Calculated properties

9R Li
functional: DFT (r2SCAN)
interband ε<sub>2</sub> at 3 eV: 0.21
interband ε<sub>2</sub> at 5 eV: 0.57

Sr2Ag9Zn6 (space group P6/mmm)
functional: DFT (r2SCAN)
interband ε<sub>2</sub> at 0.5 eV: 69
interband ε<sub>2</sub> at 0.75 eV: 50
interband ε<sub>2</sub> at 1 eV: 33
interband ε<sub>2</sub> at 1.25 eV: 18
interband ε<sub>2</sub> at 1.5 eV: 12
interband ε<sub>2</sub> at 2 eV: 9.2

BaAgGa (space group C2/m)
functional: DFT (r2SCAN)
interband ε<sub>2</sub> at 0.5 eV: 36
interband ε<sub>2</sub> at 0.75 eV: 45
interband ε<sub>2</sub> at 1 eV: 33
interband ε<sub>2</sub> at 1.25 eV: 20
interband ε<sub>2</sub> at 1.5 eV: 18
interband ε<sub>2</sub> at 2 eV: 13

La<sub>2</sub>TiRh<sub>4</sub>Ge<sub>3</sub> (space group P-4m2)
functional: DFT (r2SCAN)
interband ε<sub>2</sub> at 0.5 eV: 55
interband ε<sub>2</sub> at 0.75 eV: 45
interband ε<sub>2</sub> at 1 eV: 32
interband ε<sub>2</sub> at 1.25 eV: 27
interband ε<sub>2</sub> at 1.5 eV: 16
interband ε<sub>2</sub> at 2 eV: 19

Ti5Fe4Al (space group P4/mmm)
functional: DFT (r2SCAN)
interband ε<sub>2</sub> at 3 eV: 20
interband ε<sub>2</sub> at 5 eV: 8.1

Pd<sub>8</sub>Cu<sub>2</sub>Al (space group C2/m)
functional: DFT (r2SCAN)
interband ε<sub>2</sub> at 0.5 eV: 83
interband ε<sub>2</sub> at 0.75 eV: 62
interband ε<sub>2</sub> at 1 eV: 49
interband ε<sub>2</sub> at 1.25 eV: 38
interband ε<sub>2</sub> at 1.5 eV: 29
interband ε<sub>2</sub> at 2 eV: 19

Sr2Co2O5 (space group Ima2)
functional: r2SCAN+U
interband ε<sub>2</sub> at 0.5 eV: 1.3
interband ε<sub>2</sub> at 0.75 eV: 0.90
interband ε<sub>2</sub> at 1 eV: 1.9
interband ε<sub>2</sub> at 1.25 eV: 2.3
interband ε<sub>2</sub> at 1.5 eV: 1.7
interband ε<sub>2</sub> at 2 eV: 1.7

Pd2GaAl8 (space group C2/m)
functional: DFT (r2SCAN)
interband ε<sub>2</sub> at 3 eV: 20
interband ε<sub>2</sub> at 5 eV: 4.6

Pd<sub>4</sub>Pt<sub>2</sub>Sn (space group C2/m)
functional: DFT (r2SCAN)
interband ε<sub>2</sub> at 0.5 eV: 110
interband ε<sub>2</sub> at 0.75 eV: 103
interband ε<sub>2</sub> at 1 eV: 66
interband ε<sub>2</sub> at 1.25 eV: 41
interband ε<sub>2</sub> at 1.5 eV: 29
interband ε<sub>2</sub> at 2 eV: 20

In<sub>3</sub>Ga<sub>8</sub>Sn (space group P3m1)
functional: DFT (r2SCAN)
interband ε<sub>2</sub> at 0.5 eV: 313
interband ε<sub>2</sub> at 0.75 eV: 150
interband ε<sub>2</sub> at 1 eV: 94
interband ε<sub>2</sub> at 1.25 eV: 61
interband ε<sub>2</sub> at 1.5 eV: 36
interband ε<sub>2</sub> at 2 eV: 15

FrTl2In (space group P21/m)
functional: DFT (r2SCAN)
interband ε<sub>2</sub> at 0.5 eV: 41
interband ε<sub>2</sub> at 0.75 eV: 37
interband ε<sub>2</sub> at 1 eV: 29
interband ε<sub>2</sub> at 1.25 eV: 19
interband ε<sub>2</sub> at 1.5 eV: 15
interband ε<sub>2</sub> at 2 eV: 17

SrCa (space group P4/nmm)
functional: DFT (r2SCAN)
interband ε<sub>2</sub> at 0.5 eV: 57
interband ε<sub>2</sub> at 0.75 eV: 29
interband ε<sub>2</sub> at 1 eV: 20
interband ε<sub>2</sub> at 1.25 eV: 15
interband ε<sub>2</sub> at 1.5 eV: 9.7
interband ε<sub>2</sub> at 2 eV: 4.1

CoNi<sub>4</sub>Al<sub>5</sub> (space group P4/mmm)
functional: DFT (r2SCAN)
interband ε<sub>2</sub> at 0.5 eV: 25
interband ε<sub>2</sub> at 0.75 eV: 22
interband ε<sub>2</sub> at 1 eV: 10
interband ε<sub>2</sub> at 1.25 eV: 7.9
interband ε<sub>2</sub> at 1.5 eV: 7.6
interband ε<sub>2</sub> at 2 eV: 7.1

MgZrPdCu (space group F-43m)
functional: DFT (r2SCAN)
interband ε<sub>2</sub> at 0.5 eV: 78
interband ε<sub>2</sub> at 0.75 eV: 36
interband ε<sub>2</sub> at 1 eV: 20
interband ε<sub>2</sub> at 1.25 eV: 14
interband ε<sub>2</sub> at 1.5 eV: 12
interband ε<sub>2</sub> at 2 eV: 12

MgCu<sub>4</sub>Al (space group F-43m)
functional: DFT (r2SCAN)
interband ε<sub>2</sub> at 0.5 eV: 61
interband ε<sub>2</sub> at 0.75 eV: 24
interband ε<sub>2</sub> at 1 eV: 13
interband ε<sub>2</sub> at 1.25 eV: 9.3
interband ε<sub>2</sub> at 1.5 eV: 11
interband ε<sub>2</sub> at 2 eV: 23

YRh<sub>2</sub>Al<sub>2</sub> (space group P4/nmm)
functional: DFT (r2SCAN)
interband ε<sub>2</sub> at 3 eV: 9.8
interband ε<sub>2</sub> at 5 eV: 5.5

CaAg<sub>2</sub>Sn (space group Fm-3m)
functional: DFT (r2SCAN)
interband ε<sub>2</sub> at 3 eV: 7.8
interband ε<sub>2</sub> at 5 eV: 6.3

Mg2TiZn3 (space group P4/mmm)
functional: DFT (r2SCAN)
interband ε<sub>2</sub> at 0.5 eV: 74
interband ε<sub>2</sub> at 0.75 eV: 53
interband ε<sub>2</sub> at 1 eV: 43
interband ε<sub>2</sub> at 1.25 eV: 43
interband ε<sub>2</sub> at 1.5 eV: 34
interband ε<sub>2</sub> at 2 eV: 25

CaLaCuSn (space group F-43m)
functional: DFT (r2SCAN)
interband ε<sub>2</sub> at 0.5 eV: 40
interband ε<sub>2</sub> at 0.75 eV: 18
interband ε<sub>2</sub> at 1 eV: 15
interband ε<sub>2</sub> at 1.25 eV: 24
interband ε<sub>2</sub> at 1.5 eV: 21
interband ε<sub>2</sub> at 2 eV: 18

Y<sub>3</sub>CuGa<sub>3</sub>Sn<sub>2</sub> (space group P-62m)
functional: DFT (r2SCAN)
interband ε<sub>2</sub> at 0.5 eV: 25
interband ε<sub>2</sub> at 0.75 eV: 19
interband ε<sub>2</sub> at 1 eV: 27
interband ε<sub>2</sub> at 1.25 eV: 36
interband ε<sub>2</sub> at 1.5 eV: 35
interband ε<sub>2</sub> at 2 eV: 24

Hf<sub>6</sub>PtIn<sub>2</sub> (space group P-62m)
functional: DFT (r2SCAN)
interband ε<sub>2</sub> at 3 eV: 13
interband ε<sub>2</sub> at 5 eV: 10

ZrIr<sub>4</sub>Zn<sub>2</sub>Ge (space group P4/mmm)
functional: DFT (r2SCAN)
interband ε<sub>2</sub> at 0.5 eV: 44
interband ε<sub>2</sub> at 0.75 eV: 58
interband ε<sub>2</sub> at 1 eV: 33
interband ε<sub>2</sub> at 1.25 eV: 25
interband ε<sub>2</sub> at 1.5 eV: 25
interband ε<sub>2</sub> at 2 eV: 17

Ta<sub>3</sub>Nb<sub>2</sub>Au (space group P4/mmm)
functional: DFT (r2SCAN)
interband ε<sub>2</sub> at 3 eV: 16
interband ε<sub>2</sub> at 5 eV: 16

BaPd<sub>6</sub>In<sub>6</sub> (space group Immm)
functional: DFT (r2SCAN)
interband ε<sub>2</sub> at 0.5 eV: 124
interband ε<sub>2</sub> at 0.75 eV: 52
interband ε<sub>2</sub> at 1 eV: 34
interband ε<sub>2</sub> at 1.25 eV: 24
interband ε<sub>2</sub> at 1.5 eV: 19
interband ε<sub>2</sub> at 2 eV: 16